| compound | symmetry | theory | absorption of a small sphere in water (400 to 700 nm) [μm²/μm³] | absorption of a small sphere in water (700 to 1350 nm) [μm²/μm³] |
|---|---|---|---|---|
| tetragonal Ca-Ir-Cu-Sn compound Ca$_{2}$IrCu$_{3}$Sn$_{4}$ | P$\bar{4}$m2, no. 115 | DFT (r2SCAN) | 23 | 4.4 |